| formula | space group | system | functional | remark | result |
|---|---|---|---|---|---|
| parallel bilayer of ZrS2 on GaSe in AbbA AbC stacking | - | stacking listed bottom to top, anions in uppercase, layers strained to a common in-plane lattice constant | r2SCAN+rVV10 | not checked against measurements | stacking energy relative to AbbA BcA 69.37 meV per unit cell; interlayer spacing d (between the facing atomic planes) 3.731 Å; potential step (top vacuum minus bottom vacuum) -140.8 mV |
| Ta | Im-3m | (5 5 -2) surface, unreconstructed, vicinal to (110) | RPBE on rescaled PBEsol geometries | not checked against measurements | work function 4.08 eV |
| La vacancy on Al/La-terminated C15 Al2La(111) | - | surface atoms displaced to the lowest-energy structure found in the as-cut cell | GGA-PBEsol | the same calculation in r2SCAN missed its lab check on pure metals' adatoms; a lower form of the defect may exist | E_m 1.54 eV; diffusion activation energy Q = E_f + E_m, stoichiometric crystal at 300 °C 3.16 eV |
| Si₀.₅Ge₀.₅(100)-(2×1), with one H on each dimer atom, after replacing 3.3 H per nm² by Br | - | surface unit cell of 1.23 nm² | HSE06//r2SCAN+rVV10 | one random arrangement of the alloy; r2SCAN+rVV10 missed its lab check on level shifts | energy of the highest occupied electronic state in the slab's upper half, with the vacuum level at zero -5.88 eV; CBM of the slab's upper half vs. vacuum -4.10 eV |